Calculated properties

IrCo2 (C2/c), (001) surface, 8.3 Å film by DFT (PBE) → surface energy 2.21 J/m2
3C-SiC (F-43m), (110) surface, 7.7 Å film, hydrogen-capped by DFT (PBEsol) → slab thickness between the outermost non-H nuclei 6.133 Å, minimum pair distance r_min (H atoms omitted) 1.867 Å
Zintl phase NaTl, (001)-oriented surface, slab thickness = 13.4 Å by DFT (PBE) (remark: doubtful) → DOS near EF (about ±0.2 eV) 0.572 states/eV per atom
ordered SnS0.4Se0.6 (No. 12), As-for-S substitution (AsS), 1 out of 6 by r2SCAN+rVV10 (remark: doubtful: it includes the strain energy of another functional's geometry) → ΔE_sub 1.03 eV
Bi4P4Te3S3 (No. 10) by AM05 (remark: doubtful: the cell and its end members may not have kept one structure) → mixing energy relative to Bi2P2Te3 and Bi2P2S3 in the R-3m structure 10.35 meV per atom
CuPt-ordered InP0.5As0.5 (No. 160), (11-20)-oriented surface, slab thickness = 4.2 Å by DFT (PBEsol) → surface energy 0.50 J/m2
fluorite EuF2, (111)-oriented surface, slab thickness = 10.0 Å by SevenNet-0 (machine-learned potential) → surface energy 0.30 J/m2
GaAl5P3As3 (No. 156), O-for-P substitution (OP) (site 1 of 3), 1 out of 9 by B3LYP → computed electronic gap between occupied and empty levels 0.000 eV
TiAsCl (No. 156), two-dimensional crystal, 1 layer thick by PBE+D3(BJ) → formation energy -0.83 eV atom⁻¹
C15 NbCr2, W-for-Nb substitution (WNb), 1 out of 8 by DFT-LDA (remark: doubtful: it includes the strain energy of another functional's geometry) → ΔE_sub 0.32 eV
PtS2 (P-3m1), under -0.8% of biaxial strain in the (0001) plane by HSE06 hybrid DFT → computed widest band gap in the vicinity of the Fermi level 0.752 eV, computed electronic gap between occupied and empty levels 0.752 eV; vs observed: unstrained PtS2 (P-3m1): band gap = 0.95 eV (layer-type structure)
WSeS (P-3m1) by r2SCAN+D3(BJ) → lattice constant a 3.231 Å, unit-cell parameter c 25.49 Å
ordered WS1.5Se0.5 (No. 156), neutral antisite Se on the W sublattice (SeW) (next to 3 S and 3 Se), 24-site supercell, all Δμ = 0 relative to the elemental phases by r2SCAN+rVV10 (remark: doubtful: it includes the strain energy of another functional's geometry) → E_form 6.31 eV
TiTaAl4 (No. 38), neutral missing Ti atom (VTi), 36-site supercell, all Δμ = 0 relative to the elemental phases by PET-MAD-S 1.6 (machine-learned potential) → E_form 2.14 eV
anosovite-type Ta3N5, (001)-oriented surface, slab thickness = 10.2 Å by HSE06@PBE → EA 2.99 eV
Mg2ZnO3 (No. 10), Au-for-Zn substitution (AuZn), 1 out of 8 by PET-OMat-S (machine-learned potential) → ΔE_sub 4.87 eV
W2Mo2SSe7 (No. 6), neutral missing Se atom (VSe) (site 4 of 7), 24-site supercell, all Δμ = 0 relative to the elemental phases by PET-OMAD-S (machine-learned potential) (remark: doubtful: it includes the strain energy of another functional's geometry) → E_form 3.15 eV
ZnSiN2 (P3m1), (11-20) surface, 4.6 Å film by DFT (PBEsol) → mean NN distance 1.753 Å, height difference between the highest and lowest nuclei in the film 3.427 Å, shortest nearest-neighbor distance 1.640 Å
willemite-II Si3N4 (No. 220), C-for-N substitution (CN), 1 out of 16 by DFT-LDA → total spin magnetic moment of the cell 1 Bohr magnetons, largest local magnetic moment (spin contribution) 0.327 Bohr magnetons
BiTaSe4 (No. 10), two-dimensional crystal, 1 layer thick by PBE+D3(BJ) → DOS near EF (about ±0.2 eV) 0.180 states/eV per atom
Pt3TeSe5 (No. 157), Fe-for-Pt substitution (FePt), 1 out of 9 by rev-vdW-DF2 → DOS near EF (about ±0.4 eV) 0.386 states/eV per atom
MoCrC2 (No. 164), (10-10)-oriented surface, slab thickness = 4.9 Å by DFT (PBEsol) (remark: doubtful) → WF 4.64 eV
ordered Rb0.5K0.5Cl (No. 123) by HSEsol → computed lowest direct band-gap energy E_dir 6.562 eV
ordered GeS0.5Se0.5 (No. 26), two-dimensional crystal, number of layers: 2 by rev-vdW-DF2 → harmonic mean of the directional hole effective masses 0.436 m_0